Calculated properties

zirconium carbide [Fm-3m, No. 225], Li solute, chemical potentials bounded by the elemental phases or spontaneous vacancy formation, competing compounds not considered; RPBE on r2SCAN geometries (remark: the same calculation in r2SCAN missed its lab check); equilibrium Ea for Zr-vacancy-assisted diffusion from the ground-state site, Zr-rich 9.89 eV; Q (V_Zr mechanism, equilibrium, C-rich, from the most stable site) 8.14 eV